crystal, space group, case, functional, remark, result
Co5Pd2Ni, R3m, -, EAM (force field), -, K0 171 GPa
intermetallic NiPtAg₄Cu₁₀, "Pm, monoclinic", -, DFT (PBEsol), -, density of states within about 0.4 eV of the Fermi energy 0.398 states/eV per atom; alloy formation enthalpy from the R3m parent compounds NiAg₂Cu₅ and PtAg₂Cu₅ -9.544 meV atom⁻¹
intermetallic ZnAl₃, "C2/m, monoclinic", -, WC, -, density of states within about 0.2 eV of the Fermi energy 0.366 states/eV per atom; mean Fermi velocity ⟨vF⟩ 11.05 10⁵ m/s
Sr2TaNbO6, P4/mmm, "neutral Nb-on-Ta antisite, 40-atom cell, from the pure elements", AM05, doubtful: it includes the strain energy of another functional's geometry, energy of formation 0.60 eV
intermetallic YZr₂Zn₉, "C2/m, monoclinic", "Na_Zr center, 1/6 substitution", r2SCAN meta-GGA, -, density of states within about 0.4 eV of the Fermi energy 0.526 states/eV per atom
Si₆CSn₅, "C2, monoclinic", -, SevenNet-0 (machine-learned potential), -, average volume per atom 23.6 Å³/atom
Mg3Bi2, R-3c, -, PET-MAD-S 1.6 (machine-learned potential), -, average volume per atom 29.0 Å³/atom
Fe23RuSi4, R3m, -, DFT (PBEsol), -, density of states within about 0.4 eV of the Fermi energy 0.915 states/eV per atom; spin polarisation of the electronic states near the Fermi level 24.27 %; largest atomic spin magnetic moment 2.412 μB
La2FeCoO6, R-3, -, HSE06 hybrid DFT, doubtful: it includes the strain energy of another functional's geometry, alloy formation enthalpy from the R-3c parent compounds LaCoO₃ and LaFeO₃ -37.64 meV atom⁻¹
scandium titanium arsenide (ScTi₇As₈), "Cm, monoclinic", -, PET-MAD-S 1.6 (machine-learned potential), -, Voigt–Reuss–Hill shear modulus 73.07 GPa; VRH Young's modulus 178.5 GPa; maximum zone-centre phonon frequency ω_max of the modelled cell 292.9 cm-1; alloy formation enthalpy from the P63/mmc parent compounds ScAs and TiAs 13.13 meV atom⁻¹; VRH Poisson's ratio 0.222; longitudinal acoustic velocity (polycrystalline average) 5.966 km s⁻¹
Ga₄Al₂P₅As, "P3m1, trigonal", "neutral V_Ga center (site 1 of 4), supercell size: 36 atoms", DFT (PBEsol), doubtful, calculated max. energy gap near EF 0.712 eV
Co5Ni2, C2/m, "(001) surface, 10.8 Å film", vdW-DF2, doubtful: it includes the strain energy of another functional's geometry, surface energy γ 1.94 J/m2
Sc2Bi3SbTe9, P1, "neutral Bi vacancy (site 3 of 3), 30-atom cell", optB86b-vdW, "doubtful: the moment doesn't fit the electron count, so bands are partly filled on this k-mesh", total magnetic moment per cell 0.637 μB; largest atomic spin magnetic moment 0.112 μB
Sc3Ga, Pm-3m, "(111) surface, 10.0 Å film", WC, -, calculated energy band gap 0.00 eV
Ni₂SiO₄, "Fd-3m, cubic", "S_O center, 1/16 substitution", DFT (PBEsol), -, total magnetic moment per cell 15.95 μB; largest atomic spin magnetic moment 1.583 μB
(0 1 0) BaSI surface, "C2/m, monoclinic", 9.5 Å thin film, HSE06 hybrid DFT, -, calculated Eg^dir 2.584 eV
(11-20) Ga₄NP₂As surface, "P3m1, trigonal", 3.7 Å thin film, DFT (PBEsol), -, conduction band minimum below the vacuum level 3.43 eV
calcium lutetium oxide (CaLu₂O₄), "Cmcm, orthorhombic", -, MACE-MPA-0 (machine-learned potential), -, ΔEf -3.59 eV per atom
intermetallic V₂FeNiSn₂, "I-42d, tetragonal", -, DFT (PBEsol), -, lowest zone-centre optic mode frequency (negative when imaginary) 78.53 cm-1
intermetallic Ca₅PdAu₄, "P4/mmm, tetragonal", -, PET-OMAD-S (machine-learned potential), without LO-TO splitting, highest phonon wavenumber at q = 0 (without LO–TO splitting) 223 cm-1
yttrium scandium carbide (YSc₅C₂), "C2/m, monoclinic", -, DFT (PBEsol), doubtful: it relaxed to a cell whose proportions differ from the given one's by over 8%, longitudinal acoustic velocity (polycrystalline average) 6.159 km s⁻¹; transverse sound velocity vt of the polycrystalline aggregate 3.628 km s⁻¹; θD^el 443.3 K
Be₆SeS₅, "P31m, trigonal", -, r2SCAN+D3(BJ), -, K0 42 GPa
VMoN2, P-6m2, "(11-20) surface, 5.6 Å film", HSE12s, -, E_vac − EF 4.73 eV
In3Al2P3Sb2, Cm, "Si substituting for P (site 3 of 3), 1 in 9", r2SCAN meta-GGA, -, substitution energy E_sub 1.81 eV
(1 0 1) intermetallic Fe₂IrAl₃ surface, "P4/mmm, tetragonal", 11.0 Å thin film, DFT-LDA, -, E_vac − EF 4.00 eV
Bi₂Sb₂S₃Te₃, -, two-dimensional crystal, DFT (PBEsol), -, calculated max. energy gap near EF 0.596 eV; calculated energy gap between occupied and unoccupied states 0.596 eV
intermetallic MgZrAu₆, "C2/m, monoclinic", "Ti_Zr center, 1/4 substitution", HSE06 hybrid DFT, -, substitution energy E_sub 0.86 eV
Sb₄SSe₃Te₂, "Cm, monoclinic", "neutral V_Sb center (site 3 of 4), supercell size: 30 atoms", r2SCAN+D3(BJ), -, calculated max. energy gap near EF 0.343 eV; calculated energy gap between occupied and unoccupied states 0.000 eV
Cs3AlGa2Bi3H3, R3, -, SCAN, doubtful: it includes the strain energy of another functional's geometry, alloy formation enthalpy from the P3m1 parent compounds CsGaBiH and CsAlBiH 2.216 meV atom⁻¹
Hf₂SSe₃, -, two-dimensional crystal, rev-vdW-DF2, -, ionization energy 5.96 eV
ErSeI, "Pmmn, orthorhombic", -, rVV10, not the ground state, net magnetization 0.97 Bohr magnetons per atom
Au6In, P4/mmm, "Pb substituting for In, 1 in 4", r2SCAN meta-GGA, -, density of states within about 0.4 eV of the Fermi energy 0.293 states/eV per atom